{"formula": "amorphous Al2O3 surface with an OH density of 7.2 nm⁻²", "case": "reaction [C2H5S]* + Mo(CO)6 → [C2H5S]Mo(CO)5* + CO at a full inhibitor layer of ethanethiol (bound by EtSH + OH* → C2H5S* + H2O; 4.5 per nm²), 10 Pa gas pressure, 1.11 nm² cell", "xc": "transition-state theory on optB88-vdW//r²SCAN+rVV10", "remark": "not checked against measurements; one patch of a glass that a learned potential made; the slab has a lower form; with estimated vibrations", "log10 of the net rate per site in s⁻¹ at 150 °C, ignoring competing reactions": -7.4, "log10 of the net rate per site in s⁻¹ at 250 °C, ignoring competing reactions": -5.9, "log10 of the net rate per site in s⁻¹ at 350 °C, ignoring competing reactions": -4.9}
{"formula": "Cu2O(100) model of the Cu native oxide, with 5.6 bridging OH sites per nm²", "case": "reaction Ti(NMe2)4 → Ti(NMe2)3* + NMe2* (with further changes of bonds; Ti(NMe2)4 = tetrakis(dimethylamido)titanium), 10 Pa gas pressure, 1.43 nm² cell", "xc": "transition-state theory on r²SCAN+rVV10", "remark": "this method missed its lab check on sticking probabilities; other bonds change too; the product can fall back, so it assumes a further step that takes 1 s; with estimated vibrations", "log10 of the net rate per site in s⁻¹ at 150 °C, ignoring competing reactions": 2.1, "log10 of the net rate per site in s⁻¹ at 250 °C, ignoring competing reactions": 0.8, "log10 of the net rate per site in s⁻¹ at 350 °C, ignoring competing reactions": -0.9, "log10 of the net rate per site in s⁻¹ at 450 °C, ignoring competing reactions": -3.1}
{"formula": "an extra Co atom in amorphous Al2O3", "case": "charge 0, mean over cells' lowest sites", "xc": "r2SCAN meta-GGA", "remark": "a learned potential made the glass", "Co Bader charge [e]": 0.07, "total magnetisation [Bohr magnetons]": 1.5}
{"formula": "reaction RuCp2* → Ru(Cp)* + (Cp)* on Ru(10-15)", "xc": "harmonic transition-state theory on r²SCAN+rVV10//rev-vdW-DF2", "remark": "the same calculation in rev-vdW-DF2 missed its lab check on barriers; DFT didn't follow the whole path", "log10 of the forward rate constant in s⁻¹ at 200 °C": 12.2, "log10 of the forward rate constant in s⁻¹ at 300 °C": 12.2, "log10 of the forward rate constant in s⁻¹ at 400 °C": 12.1, "log₁₀(k_−1/s⁻¹), reverse step, per site with θ = 1 for each reacting adsorbate, T = 300 °C": -3.4, "log10 of the reaction probability per incident gas molecule at 300 °C": 0.0}